Formula, Space group, Functional, Result
SrPdAs, I41md, r²SCAN, modulus of elasticity in shear 32.7 GPa; E-modulus 85.4 GPa; transverse contraction ratio 0.31; density 6.36 g/cc; K 72.6 GPa; AU 0.09
SrInPuO6, P-31c, r²SCAN, total magnetic moment per atom 0.11 μB/atom